Computed values

When Li<sub>2</sub>MgCdBi<sub>2</sub> (P-4m2) is calculated with r2SCAN+rVV10, the energy of formation is -0.42 eV per atom.
When HB3O5 (P21) is calculated with PBE, the energy of formation is -2.05 eV per atom.
We ran PBE0 on Cs2MgHgF6 (Fm-3m) and found that its energy of formation is -2.71 eV per atom.
When Fr<sub>3</sub>Bi<sub>2</sub>Cl<sub>9</sub> (R3m) is calculated with r2SCAN+rVV10, the energy of formation is -1.77 eV per atom.
When Zn<sub>2</sub>Al<sub>3</sub>Hf<sub>2</sub>N<sub>7</sub> (R3m) is calculated with r2SCAN, the energy of formation is -1.35 eV per atom.
When LiRh<sub>2</sub>OsO<sub>6</sub> (Pmn2<sub>1</sub>) is calculated with r2SCAN, the energy of formation is -1.16 eV per atom.
When RbMoS2 (R-3m) is calculated with r2SCAN, the energy of formation is -0.97 eV per atom.
We ran r2SCAN+U on CsNiO<sub>2</sub> (C2/c) and found that its energy of formation is -1.11 eV per atom.
We ran r2SCAN+U on Li<sub>3</sub>NiF<sub>5</sub> (Cm) and found that its energy of formation is -2.86 eV per atom.
We ran r2SCAN on CoCN<sub>2</sub> (P6<sub>3</sub>/mmc) and found that its energy of formation is 0.10 eV per atom.
When (Br2)(Cl2)(ICl3) (P1) is calculated with HSE06+D3, the energy of formation is -0.14 eV per atom.
We ran r2SCAN+U on Li5Cr9Mo2O19 (P1) and found that its energy of formation is -2.26 eV per atom.
When CrMnCo4Si2 (P4/mmm) is calculated with PBE, the energy of formation is -0.37 eV per atom.
When CsCoCl4 (C2/c) is calculated with r2SCAN+rVV10, the energy of formation is -1.39 eV per atom.
When CsRhPb<sub>4</sub> (I4/mcm) is calculated with r2SCAN, the energy of formation is -0.24 eV per atom.
We ran r2SCAN+U on Nb<sub>2</sub>Mo<sub>3</sub>O<sub>14</sub> (Cm) and found that its energy of formation is -2.28 eV per atom.